Simulation summary

Compound, Space group, System, Method, Remark, Result
CdZn7Te8, "P3m1, trigonal", -, MACE-MPA-0 (machine-learned potential), -, elastic constant C44 16.38 GPa; Poisson's ratio (Hill average) 0.311; longitudinal speed of sound in a polycrystal 3.630 km/s; transverse speed of sound in a polycrystal 1.901 km/s; elastic Debye temperature 202.2 K
CdHg4Se5, "I-4, tetragonal", -, DFT-PBEsol, -, elastic constant C44 22.27 GPa; Poisson's ratio (Hill average) 0.371; longitudinal speed of sound in a polycrystal 3.072 km/s; transverse speed of sound in a polycrystal 1.393 km/s; elastic Debye temperature 152.4 K
GaFe, "Pm-3m, cubic", -, MACE-MPA-0 (machine-learned potential), -, elastic constant C44 91.60 GPa; highest zone-centre vibration of the computed cell 224.4 cm⁻¹; Poisson's ratio (Hill average) 0.380; longitudinal speed of sound in a polycrystal 4.260 km/s; transverse speed of sound in a polycrystal 1.877 km/s; elastic Debye temperature 271.9 K
K2LiMnH6, "P-3m1, trigonal", -, DFT-PBEsol, -, elastic constant C44 4.71 GPa; largest spin moment on one atom 2.036 μB; magnetocrystalline anisotropy (positive for an easy axis) -0.086 meV/atom; magnetocrystalline anisotropy per volume (positive for an easy axis) -1.039 MJ/m³; Poisson's ratio (Hill average) 0.245; longitudinal speed of sound in a polycrystal 4.166 km/s
PdPtAu7, "P-31m, trigonal", -, EAM (force field), -, elastic constant C44 25.97 GPa; Poisson's ratio (Hill average) 0.417; longitudinal speed of sound in a polycrystal 3.355 km/s; transverse speed of sound in a polycrystal 1.264 km/s; elastic Debye temperature 167.8 K
Hf2FeCu3Al2, "P3m1, trigonal", -, PET-OMat-S (machine-learned potential), -, elastic constant C44 57.76 GPa; Poisson's ratio (Hill average) 0.303; longitudinal speed of sound in a polycrystal 4.840 km/s; transverse speed of sound in a polycrystal 2.572 km/s; elastic Debye temperature 346.5 K
V4CuTe8, "F-43m, cubic", -, DFT (r2SCAN), -, elastic constant C44 22.83 GPa; largest spin moment on one atom 1.879 μB; Poisson's ratio (Hill average) 0.302; longitudinal speed of sound in a polycrystal 3.567 km/s; transverse speed of sound in a polycrystal 1.901 km/s; elastic Debye temperature 214.9 K
Hf2Zr2C3O, "R-3m, rhombohedral", at 15 GPa, PET-OMAD-S (machine-learned potential), -, elastic constant C44 196.0 GPa; Poisson's ratio (Hill average) 0.257; longitudinal speed of sound in a polycrystal 6.686 km/s; transverse speed of sound in a polycrystal 3.825 km/s; elastic Debye temperature 559.8 K
LaAgBiF, "P4/nmm, tetragonal", -, PET-MAD-S 1.6 (machine-learned potential), -, elastic constant C44 35.90 GPa; Poisson's ratio (Hill average) 0.324; longitudinal speed of sound in a polycrystal 3.461 km/s; transverse speed of sound in a polycrystal 1.768 km/s; elastic Debye temperature 209.9 K
TaNbCo4Mo2, "P-4m2, tetragonal", -, PET-OMat-S (machine-learned potential), -, elastic constant C44 83.42 GPa; Poisson's ratio (Hill average) 0.367; longitudinal speed of sound in a polycrystal 5.042 km/s; transverse speed of sound in a polycrystal 2.312 km/s; elastic Debye temperature 324.3 K
PtMn8, "I4/mmm, tetragonal", -, PET-OMat-S (machine-learned potential), -, elastic constant C44 112.3 GPa; Poisson's ratio (Hill average) 0.181; longitudinal speed of sound in a polycrystal 4.562 km/s; transverse speed of sound in a polycrystal 2.846 km/s; elastic Debye temperature 402.6 K
V2CrRh9, "P4/mmm, tetragonal", on the lattice of V2CrCo9, MACE-MPA-0 (machine-learned potential), -, elastic constant C44 353.2 GPa; Poisson's ratio (Hill average) 0.336; longitudinal speed of sound in a polycrystal 9.263 km/s; transverse speed of sound in a polycrystal 4.599 km/s; elastic Debye temperature 691.5 K
CrFeAl, I4mm, -, SevenNet-l3i5 (machine-learned potential), doubtful: it relaxed to a cell whose proportions differ from the given one's by over 8%, elastic constant C44 92.29 GPa; Poisson's ratio (Hill average) 0.335; longitudinal speed of sound in a polycrystal 6.473 km/s; transverse speed of sound in a polycrystal 3.227 km/s; elastic Debye temperature 471.3 K
TaMo2Si2C5, "P3m1, trigonal", -, SevenNet-l3i5 (machine-learned potential), -, elastic constant C44 16.70 GPa; Poisson's ratio (Hill average) 0.403; longitudinal speed of sound in a polycrystal 6.211 km/s; transverse speed of sound in a polycrystal 2.500 km/s; elastic Debye temperature 367.5 K
Na5AuAs2, "R-3m, rhombohedral", -, MACE-MPA-0 (machine-learned potential), -, elastic constant C44 4.16 GPa; Poisson's ratio (Hill average) 0.356; longitudinal speed of sound in a polycrystal 3.317 km/s; transverse speed of sound in a polycrystal 1.569 km/s; elastic Debye temperature 182.9 K
Hf2TiNb3C2, P3m1, -, PET-OMat-S (machine-learned potential), -, elastic constant C44 24.79 GPa; Poisson's ratio (Hill average) 0.447